DFT results

## GeMg2O4Zn in Amm2, no. 38
HSE06 hybrid DFT results
calculated minimum direct energy gap: 2.880 eV

## WSi3O8 in C2, -1% uniaxial strain along [001]
DFT (PBEsol) results
calculated minimum direct energy gap: 1.390 eV

## 1T-HfS2 in P-3m1, -2.4% biaxial strain in the (0001) plane
GW (G0W0@PBE) results
calculated minimum direct energy gap: 2.621 eV

## BGaO2Te in Cc, no. 9
HSE06@PBE results
calculated minimum direct energy gap: 1.727 eV